According to BLYP, Sn3Ge5S8 in Cm (Cm order with 12% unlike pairs) (remark: doubtful: it includes the strain energy of another functional's geometry) has an energy difference ΔE with respect to the Cm arrangement having 25% dissimilar-atom pairs of -2.653 meV atom⁻¹.